Crystal & Space group & System & Functional & Remark & Result \\
\hline
PtZn$_7$ & Fm$\bar{3}$m, cubic & Pd dopant on a Pt site (Pd$_{\mathrm{Pt}}$), with 25% palladium & r2SCAN & doubtful: the k-mesh, or the interpolation on it, may be too coarse & mean distance from the doped site to its 12 nearest neighbours 2.705 Å \\
RbMgSbBr6 & P312 & (11-20) surface, 10.6 Å film & PBEsol & - & surface energy 0.16 J/m2 \\
2H-tin disulfide & - & Ge dopant on a Sn site (Ge$_{\mathrm{Sn}}$), sublattice concentration 1/9 & rVV10 & - & substitution energy 0.79 eV \\
Zr$_3$Co$_2$PdAl$_3$ & P$\bar{6}$2m, hexagonal & - & HSE06 & - & calculated band gap 0.00 eV \\
PdPt$_2$Si$_2$ & P4/mbm, tetragonal & - & PBEsol & - & elastic constant C33 252.4 GPa; elastic constant C44 44.10 GPa; highest zone-centre vibration of the computed cell 432.8 cm⁻¹; Poisson's ratio (Hill average) 0.402; longitudinal speed of sound in a polycrystal 4.630 km/s; transverse speed of sound in a polycrystal 1.872 km/s \\
Au5Zn4Al & P4/mmm & (110) surface, 6.7 Å film & r2SCAN & doubtful & density of states within about 0.2 eV of the Fermi level 0.278 states/eV per atom \\
La2NiAl4Ge2 & I4/mmm & - & PET-OMat-S (machine-learned potential) & - & elastic constant C44 43.68 GPa; Poisson's ratio (Hill average) 0.212; longitudinal speed of sound in a polycrystal 5.117 km/s; transverse speed of sound in a polycrystal 3.094 km/s; elastic Debye temperature 372.4 K \\
Ta$_3$Ru$_4$Al & R$\bar{3}$m, rhombohedral & (11$\bar{2}$0) face, 6.6 Å slab & r2SCAN+rVV10 & - & work function 4.77 eV \\
Ti2Ag5 & I4/mmm & - & EAM (force field) & - & elastic constant C44 47.39 GPa; Poisson's ratio (Hill average) 0.364; longitudinal speed of sound in a polycrystal 3.994 km/s; transverse speed of sound in a polycrystal 1.848 km/s; elastic Debye temperature 239.0 K \\
TaMoS2Te2 & Pm & neutral Mo interstitial, 24-atom cell & HSE06 & doubtful: the cells may differ in a second way, such as a distortion that only some of them made, so their differences needn't come from the stated change & density of states within about 0.4 eV of the Fermi level 0.287 states/eV per atom \\
Mg3GaAlN4 & Cc & neutral Mg vacancy (site 1 of 3), 36-atom cell & r2SCAN & doubtful: the cell isn't fully relaxed & net spin moment of the cell 0.094 μB; largest spin moment on one atom 0.259 μB \\
kotulskite (PdTe) & P63/mmc & neutral Pd interstitial, 32-atom cell & optB88-vdW & - & density of states within about 0.4 eV of the Fermi level 0.534 states/eV per atom \\
AgZn$_3$InS$_5$ & P1, triclinic & Sb dopant on a S site (Sb$_{\mathrm{S}}$) (site 2 of 10), sublattice concentration 1/20 & r2SCAN & - & net spin moment of the cell 1 μB; largest spin moment on one atom 0.262 μB \\
LaNiO$_3$ & R$\bar{3}$c, rhombohedral & vanadium dopant on a Ni site, with 12.5% vanadium & PBEsol+DMFT & - & largest lasting moment of a d shell in the paramagnet 1.590 μB; largest instantaneous moment of a d shell 1.741 μB \\
Au$_5$Cu$_2$ & C2/c, monoclinic & (001) face, 7.3 Å slab & HSE06 & doubtful: the cells may differ in a second way, such as a distortion that only some of them made, so their differences needn't come from the stated change & work function 4.84 eV \\
tin & P6$_3$/mmc, hexagonal & (0001) face, 7.6 Å thick hydrogen-passivated film & PBEsol+D3 & - & electron affinity 4.18 eV \\